DFT results

We ran transition-state theory on PBEsol with r²SCAN+rVV10's prefactor on a single W adatom on Cu(100) under 3% of biaxial tension (remark: not checked against measurements; the adatom is metastable, as it's lower once it enters or rearranges the surface; functionals disagree on its spin; the prefactor is assumed, and may be tenfold off) and found that its per-path rate constant for adatom exchange with a surface atom at 25 °C is 6.2e+08 s⁻¹, its per-path rate constant for adatom exchange with a surface atom at 100 °C is 3.2e+09 s⁻¹, its per-path rate constant for adatom exchange with a surface atom at 250 °C is 2.1e+10 s⁻¹ and its per-path rate constant for adatom exchange with a surface atom at 400 °C is 6e+10 s⁻¹.